First-principles data

crystal  case  theory  remark  log10 of the ratio of the uptake rate on bare Si to that on SiOCH at 400 °C  log10 of the ratio of the uptake rate on bare Si to that on SiOCH at 500 °C
bare Si(100), with buckled dimers (p(2×2)) versus methylated amorphous SiO2 (a model of SiOCH), with 2.8 Si-CH3 and 1.4 OH per nm²  initial uptake of Ge2H6 with no inhibitor, precursor at 10 Pa  transition-state theory on optB88-vdW//r2SCAN+rVV10 (no better than guessing on published processes)  r2SCAN+rVV10 missed its lab check on sticking probabilities; first steps on ideal surfaces, not a film's selectivity; one patch of a glass that a learned potential made; the slab may have a lower form; this approach missed its lab check on selectivity  13.6  11.8